According to r²SCAN ΔSCF on r²SCAN+rVV10 geometries, a surface Mo atom (bonded to O and 10 Mo, and to C of the adsorbate; 1.1 Å below the adsorbate-free surface's top heavy atom) beside intact adsorbed 3-hexyne on p(2×1)-O/Mo(110) (0.5 ML, threefold hollow) (coverage 0.89 per nm²) (remark: its lab check passed, but had no case like this; a bond of the surface opens) has a core-level Mo 3d5/2 binding energy (from the Fermi level, calibrated to one measured line) of 228.23 eV, a core-level Mo 3d5/2 binding-energy shift (relative to the substrate's own line) of 0.34 eV, an initial-state part of the Mo 3d5/2 shift (relative to the substrate's own line) of 0.39 eV and a final-state (screening) part of the Mo 3d5/2 shift (relative to the substrate's own line) of -0.05 eV.